a-InGaZnO4 (low density, 5.53 g/cc), O atom (bonded to 3 Ga; 2.58 Å from the defect) at interstitial H (charge -1; as H on metal; nearest metals Ga at 1.7 Å, Ga at 2.0 Å, Zn at 2.9 Å, Ga at 2.9 Å and Ga at 3.4 Å) by r2SCAN meta-GGA (remark: not checked against measurements; a learned potential made the glass; usually not the lowest form at this charge; includes a lasting rearrangement of the glass; without the cell's charged background, about 0.2 eV higher per unit of positive charge; with the core hole its sign may differ) -> O 1s binding energy shift without final-state effects, relative to the O average in the defect-free film 0.46 eV, change in the atom's initial-state O 1s binding energy on introducing the defect -0.30 eV